DFT results

Compound	Space group	Theory	Remark	Mixing energy relative to K3GaH6 and Na3GaH6 in the Fm-3m structure [meV atom⁻¹]
cubic KNa2GaH6	Fm-3m, no. 225	PBEsol+D3(BJ)	doubtful: the cell and its end members may not have kept one structure	123.8
cubic K2NaGaH6	Fm-3m, no. 225	LDA	doubtful: it includes the strain energy of another functional's geometry	-84.87